{"formula": "BeGaPTe", "sg": "R3m, no. 160", "xc": "r2SCAN+rVV10", "calculated E_gap [eV]": 1.55}